Computed values

WInO4(331) (Cmmm), top layer O, then InWO2
functional: r2SCAN+U
O surface-atom displacement along the outward normal, referenced to the slab center: 0.29 Å

NaAu(CN3S2)2·3H2O(010) (P-1), top layer H, then H and O
functional: r2SCAN+rVV10
H surface-atom displacement along the outward normal, referenced to the slab center: -0.52 Å

CuNi3Co2(100) (P4/mmm), top layer half a plane of Co2Cu, then 3 Ni
functional: r²SCAN
Co surface-atom displacement along the outward normal, referenced to the slab center: -0.17 Å
Cu surface-atom displacement along the outward normal, referenced to the slab center: -0.03 Å

thulium pentaphosphide (TmP5) (P21/m), (10-1) face, top layer 2 P, then TmP2
functional: r²SCAN
P surface-atom displacement along the outward normal, referenced to the slab center: -0.47 Å

ordered Hg0.5Cd0.5Te(001) (P-4m2), top layer half a plane of Hg, then Te
functional: r2SCAN+rVV10
Hg surface-atom displacement along the outward normal, referenced to the slab center: -1.43 Å

GeF3(210) (Fm-3m), top layer F, then F and Ge2F2
functional: r²SCAN
F surface-atom displacement along the outward normal, referenced to the slab center: -1.25 Å

calcium pyroniobate (Ca2Nb2O7) (P21), (10-1) face, top layer O, then O and Ca
functional: r²SCAN
O surface-atom displacement along the outward normal, referenced to the slab center: 0.00 Å

gamma′-AlPt3(110), top layer half a plane of Pt, then PtAl
functional: r²SCAN
Pt surface-atom displacement along the outward normal, referenced to the slab center: -0.19 Å

BiKP2S6(10-1) (P21), top layer S, then 2 S
functional: r²SCAN
S surface-atom displacement along the outward normal, referenced to the slab center: -0.11 Å

InPd3Ca2(10-11) (R-3m), top layer half a plane of Pd, then Ca
functional: r²SCAN
Pd surface-atom displacement along the outward normal, referenced to the slab center: -0.15 Å

TmCo4B (P6/mmm), (10-11) surface, ending in half a plane of Tm over Co
functional: r²SCAN
Tm surface-atom displacement along the outward normal, referenced to the slab center: -0.10 Å

Al2Pd5Y(101) (I4/mmm), top layer half a plane of Pd, then Pd and Al
functional: r²SCAN
Pd surface-atom displacement along the outward normal, referenced to the slab center: -0.18 Å

PtFe3(110) (Fm-3m), top layer PtFe3, then PtFe3
functional: r²SCAN
Pt surface-atom displacement along the outward normal, referenced to the slab center: -0.06 Å

C14H12CdN8S2(010) (P-1), top layer H, then H and C
functional: r2SCAN+rVV10
H surface-atom displacement along the outward normal, referenced to the slab center: 0.21 Å

Zr4NbC5 (I4/mmm), (001) surface, ending in ZrC over ZrC and NbC
functional: r²SCAN
C surface-atom displacement along the outward normal, referenced to the slab center: -0.01 Å
Zr surface-atom displacement along the outward normal, referenced to the slab center: -0.10 Å

Eu3As2S8 (R-3c), (0001) surface, ending in As over 3 S
functional: r2SCAN+rVV10
As surface-atom displacement along the outward normal, referenced to the slab center: 0.04 Å

AgHf2(103) (I4/mmm), top layer AgHf2, then AgHf2
functional: r²SCAN
Hf surface-atom displacement along the outward normal, referenced to the slab center: -0.04 Å
Ag surface-atom displacement along the outward normal, referenced to the slab center: -0.06 Å

GdRu2Ge2 (I4/mmm), (101) surface, ending in Ge over Ru
functional: r²SCAN
Ge surface-atom displacement along the outward normal, referenced to the slab center: 0.02 Å

orthorhombic-I ZrO2 (Pbca), (011) surface, ending in Zr over 2 O
functional: r²SCAN
Zr surface-atom displacement along the outward normal, referenced to the slab center: -0.88 Å

ordered Mg0.5Cd0.5Te(010) (Amm2), top layer half a plane of CdTe, then MgTe
functional: r2SCAN+rVV10
Te surface-atom displacement along the outward normal, referenced to the slab center: -0.01 Å
Cd surface-atom displacement along the outward normal, referenced to the slab center: -0.49 Å

anticotunnite magnesium silicide(101), top layer MgSi, then Mg
functional: r²SCAN
Mg surface-atom displacement along the outward normal, referenced to the slab center: -0.06 Å
Si surface-atom displacement along the outward normal, referenced to the slab center: 0.00 Å

Ca2Ti7O16 (R-3), (02-21) surface, ending in O over 3 O and Ti
functional: r²SCAN
O surface-atom displacement along the outward normal, referenced to the slab center: -0.14 Å

ScPdGa (Pnma), (100) surface, ending in Sc over Ga
functional: r²SCAN
Sc surface-atom displacement along the outward normal, referenced to the slab center: -0.29 Å

Zn2Pd3Nb(100) (P4/mmm), top layer half a plane of NbZn2, then 3 Pd
functional: r²SCAN
Nb surface-atom displacement along the outward normal, referenced to the slab center: -0.19 Å
Zn surface-atom displacement along the outward normal, referenced to the slab center: -0.07 Å

strontium disulfide (SrS2) (I4/mcm), (100) face, top layer S, then Sr
functional: r²SCAN
S surface-atom displacement along the outward normal, referenced to the slab center: 0.02 Å

V5Tl3O14(10-10) (P31m), top layer O, then Tl
functional: r²SCAN
O surface-atom displacement along the outward normal, referenced to the slab center: -0.05 Å

double perovskite OsLa2NaO6(010), top layer O, then O
functional: r²SCAN
O surface-atom displacement along the outward normal, referenced to the slab center: -0.22 Å

Ru5Sc6Si(001) (Cmmm), top layer half a plane of Ru2Si, then 3 Sc
functional: r²SCAN
Si surface-atom displacement along the outward normal, referenced to the slab center: 0.74 Å

ScBa2O4(001) (I4/mmm), top layer O, then Ba
functional: r²SCAN
O surface-atom displacement along the outward normal, referenced to the slab center: -0.02 Å

patrónite (vanadium tetrasulfide), (11-1) face, top layer 2 S, then S
functional: r2SCAN+rVV10
S surface-atom displacement along the outward normal, referenced to the slab center: 0.01 Å

Fe2As (P4/nmm), (001) surface, ending in FeAs over 2 Fe
functional: r²SCAN
As surface-atom displacement along the outward normal, referenced to the slab center: 0.12 Å
Fe surface-atom displacement along the outward normal, referenced to the slab center: -0.07 Å

praseodymium oxytelluride (Pr2O2Te) (I4/mmm), (103) face, top layer O, then Pr2Te
functional: r²SCAN
O surface-atom displacement along the outward normal, referenced to the slab center: -0.04 Å